Compound & Space group & System & Theory & Remark & Result & experimental value \\
\hline
Zn3Mg2Se4Te & R3m, No. 160 & - & mBJ & - & calculated band gap E_g 1.85 eV & - \\
rock salt strontium monoxide & - & external pressure of 16 GPa & r²SCAN & - & calculated lowest direct band-gap energy E_dir 3.679 eV & SrO (NaCl structure, Fm-3m) at ambient pressure: smallest direct gap 5.79 eV (2 K, at X) \\
HfAs (hafnium arsenide) & R3m, No. 160 & - & LDA & - & V/N 18.9 Å3/atom & - \\
SrVO2 & R-3m & - & PBEsol+DMFT & not the ground state & maximum PM-phase persistent d-shell moment 2.919 μ_B; maximum equal-time d-shell moment 2.996 μ_B & - \\
AgPbF6 (silver lead fluoride) & P-1, No. 2 & - & r²SCAN & doubtful: it relaxed to a cell whose proportions differ from the given one's by over 8% & DOS within ~0.2 eV of E_F 0.528 states/eV per atom & - \\
Mn8BC3 & P422, No. 89 & - & GGA-PBEsol & - & aggregate shear-wave velocity V_S 3.656 km s⁻¹; Debye temperature (elastic) 605.2 K & - \\
HfTaW2Mo4 intermetallic & P4/mmm, No. 123 & - & r²SCAN & - & ΔH_f -0.09 eV atom⁻¹ & - \\
MgVO3 (magnesium vanadium oxide) & Cmcm, No. 63 & -1% strain applied along the [001] axis & HSE & - & calculated band gap E_g 4.08 eV & - \\
NbBaSbO6 & Cm, No. 8 & - & HSE & - & V/N 15.8 Å3/atom & - \\
TaTiSi (tantalum titanium silicide) & P-62m, No. 189 & with the lattice vectors of ZrTiSi & rev-vdW-DF2 & - & DOS within ~0.2 eV of E_F 0.962 states/eV per atom & - \\
Ga4HgAs4Se & R3m, No. 160 & - & GGA-PBEsol & - & ΔH_f -0.29 eV atom⁻¹ & - \\
Sr2CN2F2 & P-3m1, No. 164 & +0.5% strain applied along the [1-100] axis & HSE & - & unit-cell parameter a 4.058 angstrom; c-axis length 8.349 angstrom; volumetric mass density 3.544 g/cc; average nearest-neighbor distance ⟨d_NN⟩ 1.955 angstrom; shortest Sr–neighbor distance in the first coordination shell 2.502 angstrom; longest Sr–X distance (X = first-shell neighbor) 2.654 angstrom & - \\
LaSc3O6 & R3 & - & r²SCAN+D3(BJ)-ATM & doubtful & average electron effective mass 3.24 mₑ & - \\
RbNa2CuS2 (rubidium sodium copper sulfide) & I4/mmm, No. 139 & - & optB86b-vdW & - & V/N 26.9 Å3/atom & - \\
In3Tl2Br3I2 & C2/m, No. 12 & - & OFR2 & doubtful: it includes the strain energy of another functional's geometry & ΔH_f -0.78 eV atom⁻¹ & - \\
PbMgSe2 (lead magnesium selenide) & R3m, No. 160 & - & r²SCAN+rVV10 & - & average electron effective mass 0.35 mₑ & - \\